Formula  Space group  System  Method  Remark  Result
orthorhombic PtNi5Si3  Amm2, orthorhombic  -  AM05  doubtful: it relaxed to a cell whose proportions differ from the given one's by over 8%  D(E) averaged from about 0.4 eV below to about 0.4 eV above EF 0.451 states/eV per atom; mixing enthalpy with respect to P-62m Pt2Si and P-62m Ni2Si 41.35 meV per atom
monoclinic TiZr4HfN6  Cm, monoclinic  -  GGA-PBEsol  -  D(E) averaged from about 0.4 eV below to about 0.4 eV above EF 0.293 states/eV per atom
hexagonal NbGe2  P6_222, hexagonal  -  GGA-PBE  -  D(E) averaged from about 0.4 eV below to about 0.4 eV above EF 0.369 states/eV per atom; modulus of rigidity (Hill average) 107.1 GPa; Hill-averaged Young's modulus 257.2 GPa; C11 269.8 GPa; C12 68.55 GPa; C13 63.42 GPa
half-Heusler NiDySb  -  Hf on the Dy site, dopant: Hf, 25%  r²SCAN  -  D(E) averaged from about 0.4 eV below to about 0.4 eV above EF 0.512 states/eV per atom; spin polarisation in the vicinity of the Fermi level -82.14 %; net spin magnetic moment per cell 14.24 μB; maximum local spin moment 4.687 μB